Calculated properties

Task: estimate the r²SCAN result for the point defect V_Zn× (site 2 of 3) in Al3CuLa2Zn4 (space group #115) (30-atom simulation cell).
Answer: mean outward relaxation of the nearest neighbours around the defect -0.181 Å and greatest distance moved by any host atom 0.269 Å